Simulation summary

Within HISS, C on O's site with added H near the interface of amorphous Al2O3 on β-Ga2O3(-201) (0.8 Å into the β-Ga2O3 from interface 1) (remark: one site in one model; the passivant doesn't stay bonded at the defect; the same calculation in HSE06 missed its lab check) is found to have a (+1/-1) charge transition level above the VBM of β-Ga2O3 of 3.51 eV.